Q: What does ωB97M-V//ωB97X-D3(BJ) (ωB97X-V for some structures) give for the gas-phase ligand exchange Ru(acac)2(CO)2 + Al(CH3)3 → Ru(acac)(CH3)(CO)2 + Al(acac)(CH3)2 (acac: acetylacetonate) (remark: not checked against measurements)?
A: The 298 K activation enthalpy for the singlet channel measured from the separated-reactant asymptote is 12.6 kJ/mol.

Q: What does ωB97M-V//ωB97X-D3(BJ) give for the gas-phase protolysis Ni(CH2CHCH2)Cp + CH3SH → Ni(CH2CHCH2)(CH3S) + CpH (remark: this method missed its lab check on activation energies; the saddle lies below the separated products; part of the path wasn't followed, so the barrier may be higher)?
A: The 298 K activation enthalpy for the singlet channel measured from the separated-reactant asymptote is 63.4 kJ/mol.